Relaxed structures from a DFT study of the aqueous oxidation of the Si-Si bond of SiH-Si under the dimer of a nine-atom cage cut from Si(100) and capped with H (a cluster model of silicon) by peracetic acid; 3 further explicit waters

They can include metastable forms and fragments. Learned potentials proposed many of the starting structures.

An intermediate (2 C, 24 H, 6 O and 9 Si atoms, singlet), relaxed in B3LYP-D4 in a continuum of water:
41
pbc="F F F"
Si -1.275 -3.777 -2.497
Si -1.636 -3.726 -0.178
Si 0.398 -4.158 0.919
Si 2.021 -2.572 0.296
Si 2.32 -2.861 -2.008
Si 0.259 -2.013 -2.754
Si -0.354 -0.417 -1.112
Si -2.095 -1.442 0.104
Si 1.393 -0.184 0.474
O 0.812 1.723 0.488
O 1.511 2.465 1.516
C 0.725 2.867 2.519
C 1.511 3.58 3.579
O -0.48 2.675 2.563
O -2.455 2.354 0.706
O 0.576 3.445 -1.478
O -1.892 3.6 -1.406
H -2.55 -3.521 -3.227
H -0.73 -5.075 -2.984
H -2.731 -4.63 0.276
H 0.143 -4.09 2.39
H 0.81 -5.565 0.635
H 3.278 -2.956 1.023
H 2.553 -4.242 -2.52
H 3.441 -2.014 -2.513
H 0.267 -1.447 -4.134
H -0.844 0.836 -1.751
H -3.431 -1.101 -0.464
H -2.098 -1.029 1.535
H 2.766 0.259 0.096
H 1.109 -0.206 1.937
H -1.686 2.406 1.326
H 1.42 3.008 4.516
H 2.569 3.684 3.31
H 1.061 4.571 3.741
H -3.203 2.743 1.186
H -2.159 3.085 -0.531
H -2.254 3.104 -2.161
H 0.75 2.782 -0.739
H 0.998 4.274 -1.203
H -0.817 3.566 -1.473
